Within DFT-r2SCAN, TiMoAuAl (Pmmm, no. 47) is found to have an electron-phonon resistivity at 300 K of 26.2 μΩ cm.